crystal	symmetry	system	functional	result
monoclinic Sn2Rb6O7	P2_1, #4	temperature: 300	Boltzmann equation in r²SCAN	mean phonon Γ/ω at 300 K (r2SCAN BTE) 12.90 %
brannerite-type V2ZnO6	C2/m, #12	temperature: 300	Boltzmann equation in r²SCAN	mean phonon Γ/ω at 300 K (r2SCAN BTE) 8.96 %
hexagonal CoS	P6_3mc, #186	temperature: 300	Boltzmann equation in r²SCAN	mean phonon Γ/ω at 300 K (r2SCAN BTE) 0.90 %; off-diagonal fraction κOD/κL at 300 K (BTE, r2SCAN) 0.00 %
rhombohedral CrInS3	R-3, #148	temperature: 300	Boltzmann equation in r²SCAN	mean phonon Γ/ω at 300 K (r2SCAN BTE) 1.47 %; off-diagonal fraction κOD/κL at 300 K (BTE, r2SCAN) 3.04 %
orthorhombic Ca3Si2C2	Cmcm, #63	temperature: 300	Boltzmann equation in r²SCAN	mean phonon Γ/ω at 300 K (r2SCAN BTE) 15.69 %
tetragonal CsN3	-	temperature: 300	Boltzmann equation in r²SCAN	mean phonon Γ/ω at 300 K (r2SCAN BTE) 57.96 %
NiGa12O19	R-3	temperature: 300	Boltzmann equation in r²SCAN	mean phonon Γ/ω at 300 K (r2SCAN BTE) 1.62 %; off-diagonal fraction κOD/κL at 300 K (BTE, r2SCAN) 8.63 %
HgCd5O6	C2/m	-	Boltzmann equation in r²SCAN	mean phonon Γ/ω at 300 K (r2SCAN BTE) 7.66 %
monoclinic ZrTlCsTe2Se	P2_1/c, #14	temperature: 300	Boltzmann equation in r²SCAN	mean phonon Γ/ω at 300 K (r2SCAN BTE) 10.22 %